Q: What does GFN1-xTB (tight binding) give for ordered Ge0.625Si0.375 (P3m1) (+1% biaxial strain in the (0001) plane)?
A: The E(ε) − E(0) is 2.227 meV atom⁻¹ and the average in-plane stress (σ_xx + σ_yy)/2 (tensile > 0) is 1.504 GPa.

Q: What does PBE give for AsGaInSb (P3m1)?
A: The formation enthalpy is -0.1 eV per atom.